Ta at the bcc W Σ5 (310)[001] symmetric tilt GB, W substitutional site, 2.1 Å off the boundary plane, 1 solute/0.79 nm² by DFT (r2SCAN) (remark: this method missed its lab check) -> segregation energy relative to a substitutional site in bulk W (negative = favorable segregation) 0.12 eV